Simulation summary

| Formula | Symmetry | Method | Direct absorption edge (α = 1 μm⁻¹) [eV] | Computed onset energy in excess of the band gap E$_{g}$ [eV] | Direct absorption edge (α = 10 μm⁻¹) [eV] | α$_{direct}$ at λ = 589 nm [per μm] | Ideal solar conversion efficiency of a 0.5 micron thick PV cell without phonon-assisted absorption [%] |
|---|---|---|---|---|---|---|---|
| MgCrF$_{5}$ | No. 19 | r²SCAN+U shifted to the HSE06 gap | 5.59 | 0.24 | 8.00 | 0.00 | 0.0 |
| Rb$_{2}$(O$_{2}$)F$_{2}$ | No. 14 | r²SCAN shifted to the HSE06 gap | 3.81 | 0.24 | 9.29 | 0.00 | 0.4 |
| KNa2RhH6 | P-3m1 | r²SCAN shifted to the HSE06 gap | 4.04 | 0.16 | 5.00 | 0.00 | 0.0 |
| TeOF$_{2}$ | No. 4 | r²SCAN+rVV10 shifted to the HSE06 gap | 5.70 | 0.01 | 6.09 | 0.00 | 0.0 |